First-principles data

| Formula | Symmetry | Case | Functional | Remark | Result |
|---|---|---|---|---|---|
| 2H-CuAlO2 | P63/mmc | Se substituting for O, 1 in 16 | HSE06 | doubtful: it includes the strain energy of another functional's geometry | substitutional energy 5.71 eV |
| tetragonal NiMg7O8 | #123 | copper incorporated on the magnesium sublattice (site 3 of 4), 1 in 28 | r2SCAN | doubtful | computed largest E_g near the Fermi energy 0.609 eV; computed energy gap between occupied and unoccupied states 0.609 eV |
| tetragonal OsMnTa2 | #123 | - | LAK | - | density of states within about 0.4 eV of the Fermi energy 0.561 states/eV per atom; largest atomic spin magnetic moment 0.000 Bohr magnetons |
| Ba4Cu4Co2O4Se3S | Amm2 | - | HSE06 | - | net spin moment 0.33 μB/atom |
| Al4N2PAs | P3m1 | (11-20) surface, 3.5 Å film | r2SCAN | - | E_surf 0.31 J/m2 |
| tetragonal Al2RhIr3W2 | #107 | - | HSE06 | - | E_f -0.76 eV/atom |
| monoclinic Ti5Li4O12 | #15 | gallium incorporated on the titanium sublattice (site 1 of 3), 1 in 10 | HSE06 | - | computed energy gap between occupied and unoccupied states 2.393 eV; total spin magnetic moment of the cell 1 Bohr magnetons; largest atomic spin magnetic moment 0.814 Bohr magnetons |
| orthorhombic Pt2YLa | #38 | - | PBEsol | - | V/N 22.9 Å³/atom |
| monoclinic Co2TiZrGe2 | #8 | - | r2SCAN | - | density 7.566 g cm⁻³; mean NN distance 2.444 Å; mean nearest-neighbour (NN) distance of titanium for a coordination number of 14 2.805 Å; mean nearest-neighbour (NN) distance of zirconium for a coordination number of 14 2.931 Å |
| CaMg2MnSe4 | Fmmm | neutral Mg vacancy, 32-atom cell | LDA | doubtful: the moment doesn't fit the electron count, so bands are partly filled on this k-mesh | computed largest E_g near the Fermi energy 0.567 eV; computed energy gap between occupied and unoccupied states 0.000 eV |
| monoclinic Sb6S2Te7(100) surface | #12 | 8.3 Å film | HSE06 | - | mean NN distance 2.677 Å; vertical distance between the film's topmost and bottommost nuclei 7.319 Å; shortest nearest-neighbor distance 2.446 Å |
| monoclinic Sn2TaS4Se2 | #12 | neutral tantalum-on-tin antisite defect, 27-atom cell | r²SCAN+D3(BJ) | - | density of states within about 0.4 eV of the Fermi energy 0.299 states/eV per atom |
| monoclinic Cu4Ni3 | #12 | - | PET-OMat-S (machine-learned potential) | - | V/N 11.5 Å³/atom |
| trigonal Ga4In2P5As | #156 | - | SevenNet-0 (machine-learned potential) | - | isotropic shear modulus μ (Hill approximation) 27.09 GPa; aggregate Young's modulus Y (VRH) 71.32 GPa; C11 100.8 GPa; C12 45.54 GPa; C13 44.41 GPa; C33 113.2 GPa |
| orthorhombic InCoY2 | #63 | - | vdW-DF2 | doubtful: it includes the strain energy of another functional's geometry | E_f -0.28 eV/atom |
| Cs2PbTe2 | C2/c | In substituting for Pb, 1 in 6 | PBEsol | - | computed largest E_g near the Fermi energy 0.736 eV; computed energy gap between occupied and unoccupied states 0.110 eV |
| hexagonal Co3VZr2(10-10) surface | #194 | 8.7 Å film | HSE06 | doubtful: it includes the strain energy of another functional's geometry | E_surf 2.44 J/m2 |
| monoclinic Ga2MgBa2As4 | #12 | - | SevenNet-0 (machine-learned potential) | - | V/N 26.4 Å³/atom |
| rhombohedral AgPdPtB | #160 | neutral platinum-site vacancy, 28-atom cell | r2SCAN | - | density of states within about 0.4 eV of the Fermi energy 0.225 states/eV per atom |
| orthorhombic ZnSbI | #63 | neutral iodine-on-zinc antisite defect, 30-atom cell | DD-RSH-CAM | doubtful: the cells may be in different spin or electronic states, so their differences needn't come from the stated change | computed largest E_g near the Fermi energy 0.948 eV |
| Ti2TaW2Mo4 | C2/m | (100) surface, 19.1 Å film | r²SCAN+SOC | - | density of states within about 0.2 eV of the Fermi energy 0.808 states/eV per atom |
| tetragonal Bi2Ba | #141 | - | PBEsol | - | computed bandgap 0.00 eV |
| AuMgSr2 | - | thin (110)-oriented layer, about 8 Å thick (on the ordered crystal's own axes), with Ag for the outermost Au | PBEsol | - | mean NN distance 3.276 Å; height difference Δz between the highest and lowest atoms 5.488 Å; first-neighbor distance from a substitutional site to the film's host atoms 3.162 Å |
| RhPt8 | I4/mmm | - | PBEsol | - | density of states within about 0.4 eV of the Fermi energy 1.553 states/eV per atom |